Si0.65Mg0.28B0.07O1.685 glass by r2SCAN+rVV10 (remark: a learned potential made the glass) -> mass per unit volume 2.488 g/cm^3, Young's modulus of elasticity 78.6 GPa, average cation coordination number 4.12, mean bond length 1.736 Å, formation energy -2.94 eV per atom
Zn0.41Mg0.3In0.29O1.145 glass by r2SCAN+rVV10 (remark: a learned potential made the glass) -> mass per unit volume 5.399 g/cm^3, Young's modulus of elasticity 108 GPa, average cation coordination number 4.67, mean bond length 2.050 Å, formation energy -1.97 eV per atom
Ge0.21As0.09Te0.28Se0.42 glass by r2SCAN with HSE06's shift (remark: a learned potential made the glass; this method failed a lab check: Tauc gap, between like materials) -> calculated optical band gap (Tauc) 1.13 eV
amorphous La50Si39Mg11 oxynitride with 22% N by r2SCAN+rVV10 (remark: a learned potential made the glass) -> mass per unit volume 4.929 g/cm^3, Young's modulus of elasticity 87.1 GPa, average cation coordination number 5.56, mean bond length 2.242 Å, formation energy -2.95 eV per atom
amorphous Si75Zn16B9 oxide by r2SCAN (remark: a learned potential made the glass) -> static relative permittivity 4.82
non-crystalline Co0.55Fe0.11B0.28P0.06 by r2SCAN (remark: a learned potential made the glass) -> mass per unit volume 7.698 g/cm^3, average coordination number 11.7, mean bond length 2.355 Å, formation energy -0.0726 eV per atom
Hf0.61Ta0.39O2.195 glass by r2SCAN with HSE06's shift (remark: a learned potential made the glass) -> calculated optical band gap (Tauc) 4.93 eV, n at 633 nm 2.122
amorphous As37Se34Te29 by r2SCAN with HSE06's shift (remark: a learned potential made the glass) -> n at 1550 nm 3.471
amorphous Sb24Ge19Si14S43 by r2SCAN+D3 (remark: a learned potential made the glass) -> calculated electronic gap not counting tail states 1.66 eV
Hf0.51La0.23Si0.21Ta0.05O1.91 glass by r2SCAN (remark: a learned potential made the glass) -> static relative permittivity 15.1
Bi0.45Hf0.06Si0.05Te0.44O1.775 glass by r2SCAN+rVV10 (remark: a learned potential made the glass) -> mass per unit volume 6.940 g/cm^3, Young's modulus of elasticity 43.4 GPa, average cation coordination number 4.71, mean bond length 2.133 Å, formation energy -1.48 eV per atom
amorphous Ge49S40Se11 by r2SCAN (remark: a learned potential made the glass) -> static relative permittivity 20.2
Ge0.3Sb0.18Te0.52 glass by r2SCAN+rVV10 (remark: a learned potential made the glass) -> mass per unit volume 5.683 g/cm^3, Young's modulus of elasticity 25.6 GPa, average coordination number 2.87, mean bond length 2.786 Å, formation energy 0.0439 eV per atom
Si0.75Al0.19B0.06O1.875 glass by r2SCAN+rVV10 (remark: a learned potential made the glass) -> mass per unit volume 2.273 g/cm^3, Young's modulus of elasticity 67.7 GPa, average cation coordination number 3.97, mean bond length 1.631 Å, formation energy -2.95 eV per atom
Ga0.5Ta0.5O2 glass by r2SCAN+rVV10 (remark: a learned potential made the glass) -> mass per unit volume 6.558 g/cm^3, Young's modulus of elasticity 93.5 GPa, average cation coordination number 5.06, mean bond length 1.929 Å, formation energy -2.58 eV per atom
SiBOxNy glass (Si:B = 88:12, O:N = 45:55) by r2SCAN+rVV10 (remark: a learned potential made the glass) -> mass per unit volume 2.711 g/cm^3, Young's modulus of elasticity 163 GPa, average cation coordination number 3.89, mean bond length 1.675 Å, formation energy -1.76 eV per atom
Zr0.51Ba0.28Ti0.21O1.72 glass by r2SCAN with HSE06's shift (remark: a learned potential made the glass) -> calculated optical band gap (Tauc) 4.67 eV, n at 633 nm 2.064
amorphous Si58B35Al7 oxide by r2SCAN+rVV10 (remark: a learned potential made the glass) -> mass per unit volume 2.186 g/cm^3, Young's modulus of elasticity 50.4 GPa, average cation coordination number 3.65, mean bond length 1.555 Å, formation energy -2.84 eV per atom
Ta0.5Nb0.44Si0.06O2.47 glass by r2SCAN (remark: a learned potential made the glass) -> static relative permittivity 20.2
amorphous In36Zn28Ga20Sn16 oxide by r2SCAN+rVV10 (remark: a learned potential made the glass) -> mass per unit volume 6.239 g/cm^3, Young's modulus of elasticity 105 GPa, average cation coordination number 5.02, mean bond length 2.047 Å, formation energy -1.77 eV per atom
In0.69Sn0.21Zn0.1O1.56 glass by r2SCAN (remark: a learned potential made the glass) -> static relative permittivity 15.7
Zr0.59Si0.41O2 glass by r2SCAN+rVV10 (remark: a learned potential made the glass) -> mass per unit volume 4.081 g/cm^3, Young's modulus of elasticity 98.2 GPa, average cation coordination number 5.25, mean bond length 1.967 Å, formation energy -3.34 eV per atom
Sn0.06Ge0.21Te0.38Se0.35 glass by r2SCAN with HSE06's shift (remark: a learned potential made the glass) -> n at 1550 nm 3.522
amorphous La57Sr43 oxide by r2SCAN with HSE06's shift (remark: a learned potential made the glass) -> calculated optical band gap (Tauc) 4.35 eV, n at 633 nm 1.965